r2SCAN predicts that CaTaAsO6 (space group P-31c) has a principal EFG component Vzz at the O site of 8.55 ×10²¹ V/m², an asymmetry parameter of the electric field gradient at O of 0.30, a size of the O NMR quadrupolar coupling CQ of 5.29 MHz and a highest O NQR frequency of 1.56 MHz.
r2SCAN gives Pd8PtAl2 (space group C2/m) a principal EFG component Vzz at the Al site of 0.31 ×10²¹ V/m², an asymmetry parameter of the electric field gradient at Al of 0.41, a size of the Al NMR quadrupolar coupling CQ of 1.09 MHz and a highest Al NQR frequency of 0.318 MHz.